We ran DFT (LDA) on CsCl-type TaMo ((1,1) superlattice) and found that its volume is 16.0 Å³ per atom.

We ran PET-OMAD-S (machine-learned potential) on ScVSiGe (P21) ((2,2) superlattice) and found that its shear modulus (Hill average) is 73.14 GPa and its Young's modulus (Hill average) is 184.1 GPa.

We ran HSE06@PBE on a two-dimensional crystal of indium monoselenide (InSe) (180°-twisted bilayer with Se in the hollow position) and found that its electron affinity is 4.40 eV.

When Mn2FeCoPt2Ni2 (P4mm) ((1,1) superlattice) is calculated with SevenNet-l3i5 (machine-learned potential) (remark: doubtful: it relaxed to a cell whose proportions differ from the given one's by over 8%), the volume is 12.3 Å³ per atom.

We ran DFT-PBEsol on TaCo3 (I4/mmm) and found that its density is 12.64 g/cm³, its mean distance to the nearest neighbour is 2.545 Å, its lattice constant a is 3.600 Å, its lattice constant c is 7.254 Å and its mean distance from Ta to its 12 nearest neighbours is 2.552 Å. Experimentally, TaCo3 (α, Cu3Au type, Pm-3m) has a density of 12.25 g/cm³ (X-ray density, metastable phase, X-ray diffraction).

When GdLaO3 (P3m1) is calculated with DFT-PBE, the largest spin moment on one atom is 6.884 μB.

We ran MACE-MPA-0 (machine-learned potential) on RbNaH2O2 (Pm) and found that its shear modulus (Hill average) is 5.35 GPa and its Young's modulus (Hill average) is 14.12 GPa.

When MoWO6 (P4mm) ((1,1) superlattice) is calculated with DFT-r2SCAN, the volume is 14.0 Å³ per atom.

When SrEuTl4 (P-6m2) ((1,1) superlattice) is calculated with PET-OMat-S (machine-learned potential), the shear modulus (Hill average) is 14.72 GPa, the Young's modulus (Hill average) is 37.48 GPa, the highest zone-centre vibration of the computed cell is 102.1 cm⁻¹, the Poisson's ratio (Hill average) is 0.274, the longitudinal speed of sound in a polycrystal is 2.273 km/s and the transverse speed of sound in a polycrystal is 1.269 km/s.

We ran rev-vdW-DF2 on Mn2S2TeSe (P2/m) ((2,2) superlattice) and found that its volume is 19.9 Å³ per atom.

When TiTaW (Imma) is calculated with DFT-PBEsol, the volume is 16.6 Å³ per atom.

When Ti2SiPb (Pmmm) is calculated with DFT-r2SCAN, the calculated band gap is 0.00 eV.

When A15 Nb3Ga (Pm-3n) is calculated with rSCAN, the density of states within about 0.4 eV of the Fermi level is 1.229 states/eV per atom.

When TiNbSi2 (Immm) is calculated with DFT-PBE, the formation energy is -0.46 eV per atom.

When WMoS4 (P-6m2) is calculated with MACE-MPA-0+D3(BJ) (machine-learned potential), the formation energy is -0.97 eV per atom.

When TaNbN2 (Imm2) (1 + 1 superlattice) is calculated with MACE-MPA-0 (machine-learned potential), the shear modulus (Hill average) is 145.1 GPa, the Young's modulus (Hill average) is 380.8 GPa, the highest zone-centre vibration of the computed cell is 508.9 cm⁻¹, the Poisson's ratio (Hill average) is 0.312, the longitudinal speed of sound in a polycrystal is 6.811 km/s and the transverse speed of sound in a polycrystal is 3.562 km/s.

When a two-dimensional crystal of BiSbSTe2 is calculated with DFT (LDA), the calculated band gap is 0.77 eV.

When V2NbCN2 (Amm2) is calculated with DFT-r2SCAN, the calculated band gap is 0.00 eV.

We ran DFT (LDA) on a two-dimensional crystal of BiSbSe2Te (2L, θ = 180°, Se atop Se) and found that its binding energy of the two layers is 0.108 J/m².

We ran DFT (LDA) on a two-dimensional crystal of molybdenum disulphide (MoS2) and found that its electron affinity is 4.22 eV.

When a two-dimensional crystal of WSSe (180°-twisted bilayer with Se in the hollow position) is calculated with PBE+D3(BJ), the calculated smallest direct gap is 1.177 eV.

We ran DFT-r2SCAN on CrFeTe2 (Pmma) ((1,1) superlattice) (remark: not the ground state) and found that its density of states within about 0.4 eV of the Fermi level is 0.714 states/eV per atom, its spin polarisation near the Fermi level is -30.35 % and its largest spin moment on one atom is 3.558 μB.

When La2Y2SbBi3 (Pmm2) ((2,2) superlattice) is calculated with DFT-PBE, the density is 7.388 g/cm³, the mean distance to the nearest neighbour is 3.186 Å, the lattice constant a is 6.486 Å, the lattice constant b is 9.161 Å, the lattice constant c is 9.111 Å and the mean distance from La to its 6 nearest neighbours is 3.275 Å.

We ran SCAN on Li2VS2 (Fmm2) and found that its net magnetic moment is 0.40 μB per atom.